Computed values

We ran SevenNet-0 (machine-learned potential) on Cu3Au2Ag3Sn4 [P2/m] and found that its softest optical mode frequency at q = 0 (negative if unstable) is -48.90 cm^-1.

When TlBiS2 [R-3m] is calculated with SevenNet-l3i5 (machine-learned potential), the softest optical mode frequency at q = 0 (negative if unstable) is 37.93 cm^-1.

We ran DFT-LDA on HfSiO4 [I-4m2] (-1.5% biaxial strain in the (001) plane) and found that its softest optical mode frequency at q = 0 (negative if unstable) is 190.1 cm^-1, its direction-averaged optical dielectric constant is 3.903, its isotropically averaged refractive index n(λ → ∞) is 1.976 and its birefringence Δn (ne − no) is 0.048. In the lab, unstrained HfSiO4 (phase not stated) shows an electronic permittivity of 3.8.

When a two-dimensional structure of MoSeTe (+0.75% uniaxial strain in its plane, at right angles to a shortest lattice vector) is calculated with PET-OMat-S (machine-learned potential), the softest optical mode frequency at q = 0 (negative if unstable) is 132.4 cm^-1.